Calculated properties

KLaSe2 (space group P63/mmc) was studied in r2SCAN+rVV10, where its first-neighbor distance r(La–Se) equals 3.02 angstrom and its first-neighbor distance r(K–Se) equals 3.35 angstrom.
Within r2SCAN+rVV10, Nb2MoSe4S2 (space group R3m) is found to have a first-neighbor distance r(Mo–S) of 2.45 angstrom and a first-neighbor distance r(Nb–Se) of 2.58 angstrom.
Ti2RuPt (space group P4/mmm) was studied in DFT (r2SCAN), where its first-neighbor distance r(Ti–Ru) equals 2.68 angstrom and its first-neighbor distance r(Ti–Pt) equals 2.71 angstrom.
CaPt6B3 (space group Cm) was studied in DFT (r2SCAN), where its first-neighbor distance r(Pt–B) equals 2.13 angstrom and its first-neighbor distance r(Ca–B) equals 2.74 angstrom.